First-principles data

With PBE0-D4//rev-vdW-DF2, we obtain for solid Re(C9H18N)O3 (C9H18N has SMILES CC1(C)CCCC(C)(C)[N-]1) (Pnma molecular crystal, 4 f.u. per primitive cell) (remark: the same calculation in rev-vdW-DF2 missed its lab check on differences between like compounds; melting and decomposition are ignored; this method overstates metal-organics' vapor pressures, on average over tenfold) a log10 vapour pressure (Pa) at 25 °C of -0.9, a log10 vapour pressure (Pa) at 75 °C of 1.5, a log10 vapour pressure (Pa) at 125 °C of 3.3, a log10 vapour pressure (Pa) at 175 °C of 4.7 and a temperature at which the vapour pressure of the solid reaches 1 Torr of 364 K.
Calculations on the Mg-for-Al substitution at the Σ11 (113) symmetric [1-10] tilt GB in Al3Sc (L1_2) (solute on the Al site 3.8 Å away from the interface plane, boundary area of 1.11 nm² per solute atom) with r²SCAN (remark: not checked against measurements) yield an energy of the segregated solute minus that of the solute on a substitutional site in bulk Al3Sc of 0.01 eV.
With BEEF-vdW on rev-vdW-DF2 geometries, we obtain for an ordered monolayer of the alcohol C12H26O (R-OH → RO* + H*, R = dodecyl, H* on a surface anion) on unpassivated (110) face of rutile-structured SnO2 (remark: not checked against measurements; sensitive to the slab's thickness; a small difference, which magnifies errors; at one density or more, protons moved, so the layer isn't quite the equation's product) a differential reaction energy per molecule from 3.11 to 4.66 molecules/nm² (negative = favorable) of -0.8 eV.
Calculations on Sn-doped BP (F-43m, 6.25% of B sites substituted, 2.7×10²¹ cm⁻³) (periodic charge-neutral doping, pristine r2SCAN lattice constants, SOC not included) with r²SCAN (remark: the same calculation in HSE06 missed its lab check; the Fermi level is uncertain) yield an EF relative to the VB edge of 1.604 eV.
With r²SCAN, we obtain for Be diffusion via vacancies in Nb (space group No. 229) (substitutional on the Nb site, paired with V_Nb) a Q_Bader(Be), lowest-energy state of -0.20 e, a magnetic moment of the beryllium atom in the minimum-energy configuration of 0 μ_B, a defect relaxation volume in the ground state of -16.6 Å³ and a d_min(Be-Nb) in the lowest-energy configuration of 2.76 angstrom.
Calculations on the reaction Si-C + H2S → Si-SH + H-C of one molecule with one Si-C bond in amorphous SiOCN with 11 at.% H (Si40O40N18C10H14 model) (at one 1.88 Å bond picked as typical, with the attacked Si bonded to 2 O, 1 N and 1 C, and the leaving C to 4 Si at angles of 105°, 111° and 122° to the bond, with the molecule beside it, before it reacts) with r²SCAN+rVV10 (remark: the glass is a bond-switching model) yield a Bader charge on the attacked Si atom of 3.06 e, a partial charge (Bader) on the leaving C of -2.73 e, a Bader charge on the S atom of the molecule of 0.09 e and a q_Bader(transferred H) of -0.03 e.
With r²SCAN on r²SCAN+rVV10 geometries, we obtain for a surface Hf atom (bonded to 5 O, and to O of the adsorbate; 1.2 Å below the adsorbate-free surface's top heavy atom) beside reacted O3 (split into HO2 (with H from the slab, on Hf) and H2NO (with NH2 from the slab, with no bond to the surface)) on aminated monoclinic HfO2(001) (bridging NH2: 3.8 nm⁻², bridging OH: 3.8 nm⁻²) (areal coverage of 0.95 per square nanometer) (remark: the surface is metastable, as it has a lower form; other products may be lower) a ground-state Bader charge of Hf of 2.57 e and a Bader charge of Hf with the core hole (hole charge included) of 2.69 e.
With r²SCAN+rVV10, we obtain for the band of the antisymmetric Ru-O stretch of O bonded to C and three Ru (one mode per cell) at the reacting site after the step MeOH → OMe* + H* (MeOH dissociates at a bond to H) on Ru(0001) + 1/4 ML O (hcp hollows, 2×2) (1.0 nm² surface cell) (remark: not checked against measurements; the product may have lower forms) an out-of-plane IR intensity per cell of 0.2 km/mol.